Calculated properties

## pyrite-type GeN<sub>2</sub>
r²SCANh results
onset of strong absorption (10 per μm): 4.746 eV
reflectance at 589 nm: 18.34 %
refractive index at 589 nm: 2.498
extinction coefficient at 589 nm: 0.000
refractive index at 193 nm: 3.247
extinction coefficient at 193 nm: 0.537

## La2MoWN6 (R3)
GGA-PBEsol results
onset of strong absorption (10 per μm): 1.594 eV
reflectance at 589 nm: 47.27 %
refractive index at 589 nm: 4.429
extinction coefficient at 589 nm: 2.030
refractive index at 193 nm: 2.248
extinction coefficient at 193 nm: 1.455

## HgMg4S5 (I-4)
r²SCAN results
onset of strong absorption (10 per μm): 3.563 eV
reflectance at 589 nm: 15.44 %
refractive index at 589 nm: 2.294
extinction coefficient at 589 nm: 0.000
refractive index at 193 nm: 2.748
extinction coefficient at 193 nm: 1.457

## chalcopyrite AgGaS2 (I-42d)
GGA-PBEsol results
onset of strong absorption (10 per μm): 2.287 eV
reflectance at 589 nm: 27.34 %
refractive index at 589 nm: 3.150
extinction coefficient at 589 nm: 0.343
refractive index at 193 nm: 2.376
extinction coefficient at 193 nm: 1.989
experimental value: refractive index = 2.4 (chalcopyrite)

## 2H-WSe<sub>2</sub>
DFT-LDA results
onset of strong absorption (10 per μm): 1.929 eV
reflectance at 589 nm: 42.34 %
refractive index at 589 nm: 4.591
extinction coefficient at 589 nm: 0.770
refractive index at 193 nm: 1.806
extinction coefficient at 193 nm: 2.380
experimental value: refractive index = 4.5 (at 589 nm, only one index listed)

## Mg2PbZnTe4 (Pm), +1% uniaxial strain along [100]
GGA-PBEsol results
onset of strong absorption (10 per μm): 1.877 eV
reflectance at 589 nm: 37.88 %
refractive index at 589 nm: 4.007
extinction coefficient at 589 nm: 0.855
refractive index at 193 nm: 1.151
extinction coefficient at 193 nm: 2.162

## In<sub>2</sub>AlP<sub>2</sub>As (P3m1, trigonal)
BEEF-vdW results
onset of strong absorption (10 per μm): 1.979 eV
reflectance at 589 nm: 37.34 %
refractive index at 589 nm: 4.017
extinction coefficient at 589 nm: 0.687
refractive index at 193 nm: 1.085
extinction coefficient at 193 nm: 2.436

## SiI<sub>4</sub> (I-43m, cubic)
r²SCAN+D3(BJ) results
onset of strong absorption (10 per μm): 3.803 eV
reflectance at 589 nm: 11.56 %
refractive index at 589 nm: 2.030
extinction coefficient at 589 nm: 0.000
refractive index at 193 nm: 1.564
extinction coefficient at 193 nm: 1.395

## Ba<sub>3</sub>Sn<sub>2</sub>GeF<sub>18</sub> (R32, rhombohedral)
GGA-PBEsol results
onset of strong absorption (10 per μm): 6.470 eV
reflectance at 589 nm: 3.997 %
refractive index at 589 nm: 1.500
extinction coefficient at 589 nm: 0.000
refractive index at 193 nm: 1.812
extinction coefficient at 193 nm: 0.136

## tetragonal CsSnBr<sub>3</sub>
revTPSS results
onset of strong absorption (10 per μm): 2.029 eV
reflectance at 589 nm: 22.70 %
refractive index at 589 nm: 2.694
extinction coefficient at 589 nm: 0.544
refractive index at 193 nm: 1.652
extinction coefficient at 193 nm: 0.511

## ordered Cd<sub>0.5</sub>Zn<sub>0.5</sub>Se<sub>0.25</sub>Te<sub>0.75</sub> (P-4m2, tetragonal)
PBEsol0 results
onset of strong absorption (10 per μm): 3.280 eV
reflectance at 589 nm: 21.93 %
refractive index at 589 nm: 2.761
extinction coefficient at 589 nm: 0.002
refractive index at 193 nm: 2.096
extinction coefficient at 193 nm: 2.352

## Al<sub>2</sub>B<sub>6</sub>N<sub>5</sub>P<sub>3</sub> (P3m1, trigonal), under uniaxial strain of +2% in the [1-100] direction, other dimensions fixed
r²SCAN0 results
onset of strong absorption (10 per μm): 5.075 eV
reflectance at 589 nm: 17.80 %
refractive index at 589 nm: 2.459
extinction coefficient at 589 nm: 0.000
refractive index at 193 nm: 3.140
extinction coefficient at 193 nm: 0.564

## SrPbZn2Cl8 (I-4), in the SrCaZn2Cl8 lattice
HSE results
onset of strong absorption (10 per μm): 5.675 eV
reflectance at 589 nm: 9.869 %
refractive index at 589 nm: 1.916
extinction coefficient at 589 nm: 0.000
refractive index at 193 nm: 2.387
extinction coefficient at 193 nm: 0.999

## pyrochlore Bi<sub>2</sub>Sn<sub>2</sub>O<sub>7</sub> (Fd-3m, cubic), under uniaxial strain of +2% in the [110] direction, other dimensions fixed
GGA-PBEsol results
onset of strong absorption (10 per μm): 3.383 eV
reflectance at 589 nm: 20.91 %
refractive index at 589 nm: 2.685
extinction coefficient at 589 nm: 0.000
refractive index at 193 nm: 1.561
extinction coefficient at 193 nm: 1.773

## ZrSnSi2O8 (I-4), -1.5% biaxial strain in the (001) plane
r²SCAN results
onset of strong absorption (10 per μm): 4.681 eV
reflectance at 589 nm: 11.53 %
refractive index at 589 nm: 2.028
extinction coefficient at 589 nm: 0.000
refractive index at 193 nm: 2.334
extinction coefficient at 193 nm: 0.444

## ordered Mg<sub>2</sub>Zn<sub>0.5</sub>Hg<sub>0.5</sub>As<sub>2</sub> (P3m1, trigonal), uniaxially strained by -3% along [0001]
TASK results
onset of strong absorption (10 per μm): 2.270 eV
reflectance at 589 nm: 32.97 %
refractive index at 589 nm: 3.677
extinction coefficient at 589 nm: 0.256
refractive index at 193 nm: 1.712
extinction coefficient at 193 nm: 2.654

## MgLiCuSnSTe3 (P1)
GW (G0W0@r²SCAN) results
onset of strong absorption (10 per μm): 1.938 eV
reflectance at 589 nm: 30.15 %
refractive index at 589 nm: 3.213
extinction coefficient at 589 nm: 0.807
refractive index at 193 nm: 2.223
extinction coefficient at 193 nm: 2.085

## Cu2CdSiTe4 (Fmm2)
TM results
onset of strong absorption (10 per μm): 1.545 eV
reflectance at 589 nm: 33.48 %
refractive index at 589 nm: 3.522
extinction coefficient at 589 nm: 0.854
refractive index at 193 nm: 1.563
extinction coefficient at 193 nm: 2.327

## Hg2GeTe4 (I-42m)
GGA-PBEsol results
onset of strong absorption (10 per μm): 1.244 eV
reflectance at 589 nm: 36.73 %
refractive index at 589 nm: 3.746
extinction coefficient at 589 nm: 1.077
refractive index at 193 nm: 1.537
extinction coefficient at 193 nm: 1.995

## Hf2ZrSiO8 (P-42m)
GGA-PBEsol results
onset of strong absorption (10 per μm): 5.210 eV
reflectance at 589 nm: 15.27 %
refractive index at 589 nm: 2.283
extinction coefficient at 589 nm: 0.000
refractive index at 193 nm: 2.739

## In3GaAl2As6 (Cm), +1.2% biaxial strain in the (001) plane
r²SCAN results
onset of strong absorption (10 per μm): 2.063 eV
reflectance at 589 nm: 36.57 %
refractive index at 589 nm: 3.985
extinction coefficient at 589 nm: 0.530
refractive index at 193 nm: 1.246
extinction coefficient at 193 nm: 2.621

## CaSbO<sub>3</sub> (R-3, rhombohedral), under +1.5% shear between [11-20] and [0001]
HSE results
remark: doubtful: the result may have an error that comes from the set-up or the analysis
onset of strong absorption (10 per μm): 3.191 eV

## RbMgBiCl<sub>6</sub> (P312, trigonal), at 4.5 gigapascals
r²SCAN results
onset of strong absorption (10 per μm): 4.530 eV
reflectance at 589 nm: 10.71 %
refractive index at 589 nm: 1.973
extinction coefficient at 589 nm: 0.000
refractive index at 193 nm: 1.439
extinction coefficient at 193 nm: 1.348

## ZrSe<sub>3</sub> (P2<sub>1</sub>/m, monoclinic), +3% (001) biaxial strain
LAK results
onset of strong absorption (10 per μm): 2.094 eV
reflectance at 589 nm: 32.23 %
refractive index at 589 nm: 3.554
extinction coefficient at 589 nm: 0.486
refractive index at 193 nm: 1.577
extinction coefficient at 193 nm: 2.157